Task: estimate the G0W0 with the Bethe-Salpeter equation (from r2SCAN) result for Cs2NaLi4SbTe2 (I4/mmm).
Answer: calculated G0W0+BSE optical gap 2.37 eV, lowest direct exciton energy (G0W0+BSE) 2.37 eV and calculated exciton binding energy E<sub>b</sub> accounted for in the optical band gap 0.19 eV

Q: What does G0W0 with the Bethe-Salpeter equation (from r2SCAN) give for AlVSi7O18 (P1)?
A: The calculated G0W0+BSE optical gap is 4.31 eV and the calculated exciton binding energy E<sub>b</sub> accounted for in the optical band gap is 2.44 eV.

Q: What does G0W0 with the Bethe-Salpeter equation (from r2SCAN) give for ThAl<sub>2</sub>CaO<sub>6</sub> (P2<sub>1</sub>/m, monoclinic)?
A: The calculated G0W0+BSE optical gap is 7.03 eV, the lowest direct exciton energy (G0W0+BSE) is 7.12 eV and the calculated exciton binding energy E<sub>b</sub> accounted for in the optical band gap is 0.46 eV.

Q: What does G0W0 with the Bethe-Salpeter equation (from r2SCAN) give for ordered GaAlGe<sub>4.5</sub>Si<sub>0.5</sub>O<sub>13</sub> (P-1, triclinic)?
A: The calculated G0W0+BSE optical gap is 4.99 eV, the lowest direct exciton energy (G0W0+BSE) is 5.01 eV and the calculated exciton binding energy E<sub>b</sub> accounted for in the optical band gap is 0.29 eV.